formula  symmetry  system  method  result
orthorhombic AlSc2N3  No. 71  uniaxial ε_[001] = +1%, ε⊥ = 0  DFT-PBE  mean distance to the nearest neighbour 2.150 Å; shortest distance from Sc to its first shell of neighbours 2.185 Å; longest distance from Sc to its first shell of neighbours 2.272 Å
orthorhombic FeCoB2  No. 26  -3.6% (001) biaxial strain, out-of-plane dimension fixed  DFT-PBEsol  mean distance to the nearest neighbour 1.893 Å; shortest distance from Fe to its first shell of neighbours 2.008 Å; longest distance from Fe to its first shell of neighbours 2.087 Å